V5S4 (space group I4/m) by r2SCAN -> N(E) within ~0.2 eV of E_F 0.595 states/eV per atom
AuBr (space group Cmme) by LDA -> theoretical E_g (direct) 1.303 eV
Rb2KAu3Sb2 (space group R-3m), under 2 GPa pressure by LDA -> average volume per atom 27.6 Å^3/atom
Hf3TiP4 (space group P3m1) by TM -> theoretical E_g 0.00 eV
CuPbBi (space group F-43m), under 3 GPa pressure by PBEsol (remark: without LO-TO splitting) -> highest optical phonon frequency at Γ 116 cm-1
YCsO2 (space group P6_3/mmc) by MS-PBEl -> E_f -2.40 eV per atom
In2Ga2Se3Te (space group Cm), +1% isotropic strain within the (100) plane by SevenNet-0+D3(BJ) (machine-learned potential) (remark: without LO-TO splitting) -> highest optical phonon frequency at Γ 248 cm-1
Y2Pt3PdGa2 (space group P3m1) by PET-OMAD-S (machine-learned potential) -> E_f -1.02 eV per atom
Cd2La3In (space group P4/mmm) by PBEsol -> average volume per atom 29.0 Å^3/atom
Au4Cu3 (space group I4/mmm) by SevenNet-l3i5 (machine-learned potential) -> stiffness matrix element C44 34.61 GPa, Poisson's ratio ν_H in the Hill approximation 0.449, isotropic aggregate V_P 3.148 km/s, transverse sound velocity v_t of the polycrystalline aggregate 0.958 km/s, Debye temperature (elastic) 130.4 K
Cu2NiSiO4 (space group P2/m) by LAK -> theoretical E_g 1.86 eV
HfMoSi2C4 (space group P3m1), +2% isotropic strain within the (0001) plane by HSE03 (remark: doubtful: the average over energy may be far from the value at the Fermi level itself, and can even change the other way) -> N(E) within ~0.2 eV of E_F 0.275 states/eV per atom
Ge2N2O (space group Cmc2_1), +1% strain applied along the [010] axis by PBEsol -> total energy per atom referenced to zero strain 0.598 meV/atom, uniaxial tensile stress (negative in compression) 1.382 GPa
LaMgAg2In2 (space group P-3m1) by PET-MAD-S 1.6 (machine-learned potential) -> bulk elastic modulus 65 GPa
RbCrF6 (space group R-3) by PET-OMat-S (machine-learned potential) -> average volume per atom 16.7 Å^3/atom
Cd2Be2S3Se (space group Pmm2) by mBJ (remark: doubtful) -> directional harmonic mean hole mass ⟨1/m_h*⟩⁻¹ 0.856 m0